First-principles data

Formula	Symmetry	Case	Functional	Remark	Result
MgBi	P-6m2	-1% biaxial strain in the (0001) plane	DFT (PBE)	-	electronic DOS in a window of about ±0.2 eV centered on the Fermi energy 0.520 states/eV per atom; Fermi-surface average of v_F 10.36 10⁵ m/s
tetragonal Al2Ru4NbTi	P4/mmm, No. 123	biaxially strained by +2% in the (001) plane, cell otherwise fixed	r2SCAN meta-GGA	-	electronic DOS in a window of about ±0.2 eV centered on the Fermi energy 0.632 states/eV per atom; E_strain 17.85 meV/atom; half-trace of the in-plane stress tensor (compression negative) 9.982 GPa
orthorhombic Ga3PdSr	Cmcm, No. 63	uniaxial [100] strain of +3%	DFT-LDA	-	electronic DOS in a window of about ±0.2 eV centered on the Fermi energy 0.311 states/eV per atom
hexagonal WSnSe4	P-6m2, No. 187	-	DFT-LDA	-	electronic DOS in a window of about ±0.2 eV centered on the Fermi energy 0.324 states/eV per atom; G_VRH 21.49 GPa; Young's modulus (Voigt–Reuss–Hill average) 56.26 GPa; elastic modulus C11 122.5 GPa; elastic modulus C12 33.07 GPa; elastic modulus C13 29.88 GPa
β-Sn	I41/amd	-	PBEsol+SOC	-	electronic DOS in a window of about ±0.2 eV centered on the Fermi energy 0.498 states/eV per atom; Fermi-surface average of v_F 12.07 10⁵ m/s
NbWMo2S5Se3	-	sheet	rSCAN	-	electronic DOS in a window of about ±0.2 eV centered on the Fermi energy 0.308 states/eV per atom
Cu3Au-type Pb3Na	-	-	DFT-LDA	-	electronic DOS in a window of about ±0.2 eV centered on the Fermi energy 0.483 states/eV per atom
SnTiSe4	-	2D sheet	r2SCAN meta-GGA	doubtful	electronic DOS in a window of about ±0.2 eV centered on the Fermi energy 0.174 states/eV per atom
cubic copper(II) sulfide	Fm-3m, No. 225	-	DFT-LDA	-	electronic DOS in a window of about ±0.2 eV centered on the Fermi energy 0.484 states/eV per atom; Fermi-surface average of v_F 8.122 10⁵ m/s; total-energy difference E − E_P63/mmc 80.23 meV/atom
Ag2In	R-3m	-	r2SCAN meta-GGA	-	electronic DOS in a window of about ±0.2 eV centered on the Fermi energy 0.296 states/eV per atom; Fermi-surface average of v_F 12.14 10⁵ m/s
trigonal Bi2AlGa	P3m1, No. 156	-	SCAN	-	electronic DOS in a window of about ±0.2 eV centered on the Fermi energy 0.042 states/eV per atom
CuAlO2	I-42d	+0.8% biaxial strain in the (001) plane	DFT (PBEsol)	doubtful	electronic DOS in a window of about ±0.2 eV centered on the Fermi energy 0.101 states/eV per atom